- c-indium(III) oxide, diffusion of the Cl_O-Va_O complex, path: the lowest for long-range travel, charge +3: r²SCAN (remark: not checked against measurements) migration barrier 2.10 eV